Computed values

Calculations on an O atom (bonded to 2 In and 2 Zn; 2.61 Å from the defect) at an O vacancy holding two H (charge 0; as two H on metals; the missing O was bonded to 3 In and 1 Zn; nearest metals In at 2.0 Å, In at 2.1 Å, Zn at 2.5 Å, In at 2.6 Å and Zn at 3.2 Å) in amorphous In-Ga-Zn oxide (In:Ga:Zn = 2:1:3) with r2SCAN meta-GGA (remark: such values missed their lab check; a learned potential made the glass; the sign means little, as η is near 1) yield an oxygen-17 quadrupolar coupling C_Q of 2.99 MHz and an asymmetry parameter of the nuclear quadrupole interaction of 0.91. Calculations on the elementary step CH3OH* → CH3O* + H* on Ru(10-15) precovered with 1.8 cyclopentadienyl groups per nm² (1.69 nm² cell) with optB88-vdW//rev-vdW-DF2 (remark: the same calculation in rev-vdW-DF2 missed its lab check on clean surfaces' barriers) yield an ETS − EIS, with the adsorbed reactant as initial state of 0.60 eV and a reverse activation barrier from the separately adsorbed products of 1.48 eV.